Computed values

Experimentally, CaSnO3 (perovskite, Pnma) has an optical gap of 4.44 eV. At the GW (G0W0 from r2SCAN) level, CaSnO₃ (C2/m) shows a calculated band gap of 4.35 eV.
At the TM level, Ag₂HgSiSTe₃ (Cm) shows a calculated band gap of 0.41 eV.
According to DFT (PBEsol), L21 TiCu₂Al (+1% (110) biaxial strain) has a calculated band gap of 0.00 eV.
According to hybrid DFT (HSE06), AgMgSbO4 (I-4) has a calculated band gap of 2.74 eV.